GaNO$_{2}$Sr (space group P4/mmm) was studied in PBE, where its electronic density of states near the Fermi level (within about 0.2 eV) equals 1.054 states/eV per atom.
MnTe (space group P6$_{3}$/mmc) ((11$\bar{2}$0) plane strained biaxially by +1%) was studied in PBEsol (remark: doubtful), where its electronic density of states near the Fermi level (within about 0.2 eV) equals 0.367 states/eV per atom.
Within r2SCAN, AgAlAu (space group R3m) (using the AuAgIn cell parameters) is found to have an electronic density of states near the Fermi level (within about 0.2 eV) of 0.314 states/eV per atom.
HfSi$_{4}$TiW$_{2}$ (space group Pm) was studied in PBE, where its electronic density of states near the Fermi level (within about 0.2 eV) equals 0.337 states/eV per atom.